Calculated properties

Within rev-vdW-DF2 on r²SCAN+rVV10 geometries, the reaction Si-F + H2S → Si-SH + HF of one molecule with one Si-F bond in fluorosilicate glass (SiOF) with 7 atomic percent fluorine (model composition Si<sub>36</sub>F<sub>8</sub>O<sub>68</sub>) (search over bonds of this kind, lowest result) (remark: the same calculation in r2SCAN+rVV10 missed its lab check on reaction energies; the glass is a bond-switching model) is found to have an energy of reaction (referenced to the free gas and pristine glass, with the byproduct desorbed to the gas phase, negative when favorable) of 0.66 eV.
the reaction Al(C2H5)3* → Al(C2H5)2* + C2H5* on Al-terminated RuAl(100) precovered with 2.5 acac per nm² (1.61 nm² cell, acac: acetylacetonate) was studied in RPBE//rev-vdW-DF2, where its energy of the activated complex relative to the reactant in the gas phase equals 2.68 eV.
Within HSE06-D3//r²SCAN+rVV10, O<sub>2</sub> on the SrO-terminated, hydroxylated tetragonal SrTiO<sub>3</sub>(001) surface (3.3 nm⁻² OH bridging two Sr atoms, 3.3 nm⁻² lattice OH) (molecular adsorption, coverage 0.83 nm⁻²) (remark: not checked against measurements; the real surface's reconstruction is left out; the surface is metastable, as it has a lower form) is found to have an adsorption energy E<sub>ads</sub> (negative = exothermic) of -0.16 eV.
Within binary-encounter-Bethe (BEB) theory on G0W0 levels//ωB97X-D3(BJ), gaseous Zr(NH2)2(NMe2)2 (name: diamidobis(dimethylamido)zirconium) (remark: not checked against measurements) is found to have a peak total electron-impact ionisation cross-section of 29.1 Å² and an electron energy E<sub>max</sub> at peak ionization cross section of 72 eV.